Compound & Space group & System & Functional & Remark & Result & measured \\
\hline
ClI$_3$Rb$_4$ & Pm$\bar{3}$m & - & PBEsol & - & heat of formation -1.70 eV atom⁻¹ & - \\
Ca$_3$Pb & Pm$\bar{3}$m & - & PBEsol & doubtful & density of states N(E) averaged over approximately E$_F$ ± 0.4 eV 0.370 states/eV per atom & - \\
Ta$_2$Ti & Cmcm & - & LDA & - & density of states N(E) averaged over approximately E$_F$ ± 0.2 eV 1.681 states/eV per atom & - \\
hexagonal tantalum diboride & - & - & PET-OMAD-S (machine-learned potential) & - & elastic modulus C$_{44}$ 222.2 GPa; VRH Poisson's ratio 0.223; polycrystalline longitudinal sound velocity 6.415 km/s; transverse sound velocity v$_t$ of the polycrystalline aggregate 3.829 km/s; elastic Debye temperature θ$_D$ 605.8 K & Debye temperature 452 K (calorimetric, low-temperature heat capacity) \\
CaTa$_2$O$_6$ (calcium metatantalate) & P$\bar{3}$1m & - & WC & - & hole effective mass (harmonic mean over directions) 2.008 m_e & - \\
AgAl$_3$ & R$\bar{3}$m & - & PET-OMAD-S (machine-learned potential) & - & cell volume per atom 16.2 Å³/atom & - \\
Ir$_3$Nb & Pm$\bar{3}$m & - & PBE & - & density of states N(E) averaged over approximately E$_F$ ± 0.2 eV 0.401 states/eV per atom; mean Fermi speed 6.029 10⁵ m/s; shear modulus (VRH average) 203.7 GPa; isotropic Young's modulus in the Voigt–Reuss–Hill (VRH) scheme 503.3 GPa; elastic modulus C$_{11}$ 520.9 GPa; elastic modulus C$_{12}$ 214.8 GPa & - \\
Al$_3$GaN$_4$ & I$\bar{4}$2m & -3% biaxial strain in the (100) plane & PBEsol & doubtful & hole effective mass (harmonic mean over directions) 0.632 m_e & - \\